DFT results

With r²SCAN+rVV10, we obtain for KP2 (Fd-3m) (remark: doubtful: it includes the strain energy of another functional's geometry) a formation energy of 0.08 eV per atom. Calculations on Ca(Sc) in ScGaN2 (R-3m) (25% Ca substitution) with DFT (PBEsol) yield a calculated widest gap near the Fermi level of 1.574 eV and a calculated gap between filled and empty levels of 0.000 eV. With DFT (PBE), we obtain for a MnZn4Se5(11-20) slab (R3m) (slab thickness = 8.2 Å) a largest spin moment on one atom of 4.186 μB. With r2SCAN meta-GGA, we obtain for Ti2GeO6 (C2) a volume of 16.4 Å³ per atom. With DFT (PBEsol), we obtain for a (110)-oriented film of InPbTe2 (~13 Å slab cut parallel to the {100} planes of the cubic parent structure) a work function of 4.36 eV. Calculations on hcp magnesium (P63/mmc) with DFT (PBEsol) yield a density of states within about 0.4 eV of the Fermi level of 0.390 states/eV per atom. Calculations on the (010) surface of Ge2SiN4 (P21/m) (7.6 Å film) with DFT (PBE) yield a calculated band gap of 0.93 eV. Calculations on a (11-20) film of Ga2AlP2Sb (about 8 Å thick (on the ordered crystal's own axes)) with DFT (PBEsol) yield an ionization energy of 5.04 eV. With DFT (PBE), we obtain for InAl3As4 (P-43m) a volume of 24.9 Å³ per atom. Calculations on a neutral vanadium antisite on the tungsten site in WVS4 (P-6m2) (simulation box of 24 atoms) with PBE+D3(BJ) yield a density of states within about 0.4 eV of the Fermi level of 0.407 states/eV per atom, a spin polarisation near the Fermi level of -16.23 %, a net spin moment of the cell of 3.142 μB and a largest spin moment on one atom of 0.648 μB. Calculations on Ru(Ir) in iridium disulfide (IrS2) (Pa-3) (1 out of 8) with LDA (VWN) (remark: doubtful) yield a density of states within about 0.4 eV of the Fermi level of 0.630 states/eV per atom. With DFT (PBE), we obtain for neutral Ta(Nb) in TaNbC2 (R-3m) (simulation box of 28 atoms) a mean outward shift of the defect site's first shell of neighbours of -0.016 Å and a largest shift of a host atom of 0.019 Å.